DFT results

Formula  Space group  System  Method  Remark  Result
PF2O adsorbed on Co(0001)  -  -  optB88-vdW//rev-vdW-DF2  the same calculation in rev-vdW-DF2 missed its lab check  reaction energy of formation from gaseous H2O, PH3, HF and H2 -2.93 eV
methylated amorphous SiO2 (a model of SiOCH), with 2.8 Si-CH3 and 1.4 OH per nm²  -  reaction O-H* + Ge2H6 → O-GeH3* + GeH4, 1.45 nm² cell, gas at 10 Pa  transition-state theory on HSE06-D3(BJ)//r2SCAN+rVV10  r2SCAN+rVV10 missed its lab check on sticking probabilities; one patch of a glass that a learned potential made; the slab may have a lower form; with estimated vibrations  log10(r_net / s⁻¹) per site at 150 °C, competing reactions neglected -18.3; log10(r_net / s⁻¹) per site at 250 °C, competing reactions neglected -14.7; log10(r_net / s⁻¹) per site at 350 °C, competing reactions neglected -12.2; log10(r_net / s⁻¹) per site at 450 °C, competing reactions neglected -10.5
pristine TiO2-terminated (001) facet of SrTiO3 in its tetragonal phase  -  etch step NF3(g) → F (on 1 Ti) + NF2 (on 1 Ti), where the NF2 is held only through its F, with no bond from its N to the surface (NF3 breaking its N-F bond), lateral cell area of 1.21 nm²  r2SCAN+rVV10  not checked against measurements; a far lower form of the product probably exists  reaction energy referenced to the separated reactants -1.22 eV
clean Rh(111) surface  -  C atom (bonded to H, 2 C and Ru; C-C 1.41 to 1.43 Å, C-Ru 2.28 Å; one of 3 alike) of intact adsorbed Ru(EtCp)2, adsorbate coverage of 1.01 per nm²  r2SCAN on r2SCAN+rVV10 geometries  partly dissociated, with a bond stretched by over 18%  ground-state QTAIM charge of C -0.10 e; Bader charge on core-ionised C, counting the hole's positive charge -1.25 e; adsorbate Bader electron gain in the core-hole state (overstates charge transfer) 0.84; spread of initial-state C 1s binding-energy shifts over like sites (maximum minus minimum) 0.16 eV
amorphous phase of In-Ga-Zn-O with 1:2:1 cation stoichiometry  -  O atom (bonded to 1 In and 2 Ga; 3.03 Å from the defect) at an O vacancy holding one H (charge +1; as H on metal; the missing O was bonded to 3 In and 1 Ga; nearest metals In at 1.9 Å, In at 2.5 Å, In at 2.6 Å, Ga at 2.7 Å and Zn at 3.0 Å)  r2SCAN meta-GGA  not checked against measurements; a learned potential made the glass; includes a lasting rearrangement of the glass; without the cell's charged background, about 0.2 eV higher per unit of positive charge; with the core hole its sign may differ  initial-state O 1s binding energy relative to the average for oxygen in the defect-free film 0.24 eV; O 1s binding energy shift without final-state effects, relative to the same atom in the absence of the defect -0.22 eV
HfZrO4  No. 4  B at the Hf position, ordered phase of the alloy  HSE06 hybrid DFT  the host's gap may be too narrow; not checked against measurements  E(-1/+1) - E_VBM 1.31 eV; E_CBM - E(-1/+1) 4.44 eV
unsupported 6-cation-layer (001) slab cleaved from ferroelectric o-HfO2 (Pca21)  -  c is the polar axis, NH on O sites at 1 per 26 Å² on each surface, faces assigned from the as-cleaved polarization  r2SCAN+rVV10  not checked against measurements; the film left that phase as it relaxed, and what it became depends on the search  effective coordination number (ECoN) of cation layer 1 from the positive polar face 4.9; effective coordination number (ECoN) of cation layer 2 from the positive polar face 6.4; effective coordination number (ECoN) of cation layer 3 from the positive polar face 6.6; effective coordination number (ECoN) of cation layer 4 from the positive polar face 6.6; effective coordination number (ECoN) of cation layer 5 from the positive polar face 6.4; effective coordination number (ECoN) of cation layer 6 from the positive polar face 4.9
step in which adsorbed Ni(CH3)Cl and adsorbed H react to give adsorbed NiCl and adsorbed CH4 on Al/Ni-terminated NiAl(110)  -  -  harmonic transition-state theory on optB88-vdW//rev-vdW-DF2  the same calculation in rev-vdW-DF2 missed its lab check on barriers; the saddle is only one stage's, and another may be higher; DFT didn't follow the whole path  log10 k_fwd (s⁻¹ per site, unit coverages) at 200 °C 8.3; log10 k_fwd (s⁻¹ per site, unit coverages) at 300 °C 9.1; log10 k_fwd (s⁻¹ per site, unit coverages) at 400 °C 9.7; log10 of the site-normalized backward rate constant in s⁻¹ at unit coverages, 300 °C 5.0
pair of neutral Rb and Re atoms in vacuum  -  energies in the center-of-mass system, collision at zero impact parameter, lowest state found  scalar-relativistic CCSD(T)  not checked against measurements; lacks spin-orbit coupling, which matters here; less sure, as one determinant describes the pair poorly  internuclear separation at closest approach for E = 1 eV 2.518 Å; internuclear separation at closest approach for E = 3 eV 2.132 Å
bare MgO(100)  -  reaction Mg* + GeCl4(g) → [1 Ge in Mg's place, with 2 Cl adsorbed]* + MgCl2(g) at a top Mg atom (originally bonded to 5 O), 1.41 nm² cell  HSE06-D3(BJ)//r2SCAN+rVV10  not checked against measurements  energy of reaction for the conversion 0.41 eV
C  No. 227  O interstitial, lowest-energy structure on the migration pathway  DFT (PBEsol)  the same calculation in r2SCAN missed its lab check  lowest principal elastic dipole moment at charge 0 (positive sign: defect expands the lattice) 7.1 eV; second-largest principal component of the elastic dipole tensor for charge state 0 (positive if the defect expands the lattice) 10.4 eV; largest eigenvalue of the defect force-dipole tensor at charge 0 (positive when the defect expands the lattice) 64.5 eV
H⁺ bound to O at the 180° (100) domain wall in orthorhombic Pca2_1 HfO2  -  tetragonal order retained and polar layers in registry across the DW, defect charge +1, site (0.25, 0.75, 0.25) of the nonpolar reference cell, O site coordination 3, 1 defect/51 Å² of DW, DW propagation by intra-tetrahedral O displacement  r2SCAN+rVV10  not checked against measurements; the fixed cell favours places midway through a step; depends on the cell's width; a lower path may be missing; uncorrected for its images' field, which can attract the wall  barrier to the wall stepping through the defect in the more favorable direction 0.640 eV; migration barrier for the domain-wall step through the defect, harder direction 0.693 eV; largest overall uphill energy for the domain wall to get past the defect, easier of the two directions 0.725 eV; overall energy barrier for the domain wall to pass the defect, harder direction 0.737 eV